DFT results

Crystal & Space group & System & Functional & Remark & Result \\
\hline
WTi2V2C5 & R3m & +2.4% biaxial strain in the (0001) plane & GFN1-xTB (tight binding) & - & E$_{strained}$ − E$_{unstrained}$ 16.15 meV atom⁻¹; direction-averaged in-plane stress σ$_{ip}$ (positive for tension) 11.07 GPa \\
Ba2CaB2O6 & C2/m & -3% biaxial strain in the (001) plane & PET-OMAD-S (machine-learned potential) & - & E$_{strained}$ − E$_{unstrained}$ 15.88 meV atom⁻¹; direction-averaged in-plane stress σ$_{ip}$ (positive for tension) -6.351 GPa \\
trigonal Ge$_{3}$Si & P3m1 & (0001) biaxial strain, ε = +1.2% & GFN1-xTB (tight binding) & - & E$_{strained}$ − E$_{unstrained}$ 3.234 meV atom⁻¹; direction-averaged in-plane stress σ$_{ip}$ (positive for tension) 1.785 GPa \\
PtNiCu2Al4 & Pmmm & +2% biaxial strain in the (001) plane & MACE-MPA-0 (machine-learned potential) & doubtful: it relaxed to a cell whose proportions differ from the given one's by over 8% & E$_{strained}$ − E$_{unstrained}$ 4.495 meV atom⁻¹; direction-averaged in-plane stress σ$_{ip}$ (positive for tension) 2.797 GPa \\
Si2CGe & Cm & +2% biaxial strain in the (001) plane, other dimensions held & CHGNet 0.3.0 (machine-learned potential) & doubtful: it relaxed to a cell whose proportions differ from the given one's by over 8% & E$_{strained}$ − E$_{unstrained}$ 10.87 meV atom⁻¹; direction-averaged in-plane stress σ$_{ip}$ (positive for tension) 5.790 GPa \\
C14 Laves phase NbFe$_{2}$ & P6$_{3}$/mmc & (0001) biaxial strain, ε = -1.5% & SevenNet-0 (machine-learned potential) & - & E$_{strained}$ − E$_{unstrained}$ 3.892 meV atom⁻¹; direction-averaged in-plane stress σ$_{ip}$ (positive for tension) -3.298 GPa \\
WS2 & - & sheet, +1.5% biaxial strain in its plane & rVV10 & - & E$_{strained}$ − E$_{unstrained}$ 6.752 meV atom⁻¹; mean in-plane 2D stress (positive = tensile) 2.403 N/m \\
monoclinic ZrTa$_{2}$C$_{3}$ & C2/m & (001) biaxial strain, ε = +2.25% & MACE-MPA-0 (machine-learned potential) & - & E$_{strained}$ − E$_{unstrained}$ 23.71 meV atom⁻¹; direction-averaged in-plane stress σ$_{ip}$ (positive for tension) 13.92 GPa \\